Simulation summary

crystal; space group; method; result
monoclinic Cs4Au2HBr; P2/m; r²SCAN+rVV10; "average volume of cesium atoms by Bader partitioning 41.5 Å3; average volume of gold atoms by Bader partitioning 50.7 Å3; average volume of hydrogen atoms by Bader partitioning 25.9 Å3; average volume of bromine atoms by Bader partitioning 45.9 Å3"
monoclinic CsCeI4; C2/c; r²SCAN+U; "average volume of cesium atoms by Bader partitioning 41.4 Å3; average volume of cerium atoms by Bader partitioning 21.9 Å3; average volume of iodine atoms by Bader partitioning 51.6 Å3"
monoclinic Na2InSbSe4; P2/m; r²SCAN+rVV10; "average volume of sodium atoms by Bader partitioning 9.6 Å3; average volume of indium atoms by Bader partitioning 16.9 Å3; average volume of antimony atoms by Bader partitioning 21.5 Å3; average volume of selenium atoms by Bader partitioning 34.7 Å3"
rhombohedral In7Se10; R32; r²SCAN+rVV10; "average volume of indium atoms by Bader partitioning 20.8 Å3; average volume of selenium atoms by Bader partitioning 35.4 Å3"
triclinic V2Mo13; P-1; r2SCAN meta-GGA; "average volume of vanadium atoms by Bader partitioning 10.8 Å3; average volume of molybdenum atoms by Bader partitioning 16.0 Å3"
tetragonal Mg5Ag4Au; P4/mmm; r2SCAN meta-GGA; "average volume of magnesium atoms by Bader partitioning 6.2 Å3; average volume of silver atoms by Bader partitioning 29.4 Å3; average volume of gold atoms by Bader partitioning 30.6 Å3"
tetragonal LiBiO2; P4/nmm; r²SCAN+rVV10; "average volume of lithium atoms by Bader partitioning 2.9 Å3; average volume of bismuth atoms by Bader partitioning 20.3 Å3; average volume of oxygen atoms by Bader partitioning 15.8 Å3"
Sc2Ni3Pt3; Pmmm; r2SCAN meta-GGA; "average volume of scandium atoms by Bader partitioning 9.2 Å3; average volume of nickel atoms by Bader partitioning 12.7 Å3; average volume of platinum atoms by Bader partitioning 19.2 Å3"
hexagonal YIrB; P-6m2; r2SCAN meta-GGA; "average volume of yttrium atoms by Bader partitioning 14.7 Å3; average volume of iridium atoms by Bader partitioning 24.7 Å3; average volume of boron atoms by Bader partitioning 10.4 Å3"
tetragonal MgAg14Sn; P4/mmm; r2SCAN meta-GGA; "average volume of magnesium atoms by Bader partitioning 6.4 Å3; average volume of silver atoms by Bader partitioning 18.4 Å3; average volume of tin atoms by Bader partitioning 19.7 Å3"
Sc3Mg3Pt2; P-62m; r2SCAN meta-GGA; "average volume of scandium atoms by Bader partitioning 12.8 Å3; average volume of magnesium atoms by Bader partitioning 15.5 Å3; average volume of platinum atoms by Bader partitioning 39.3 Å3"
monoclinic InCr5Se8; Cm; r2SCAN meta-GGA; "average volume of indium atoms by Bader partitioning 31.0 Å3; average volume of chromium atoms by Bader partitioning 10.7 Å3; average volume of selenium atoms by Bader partitioning 27.6 Å3"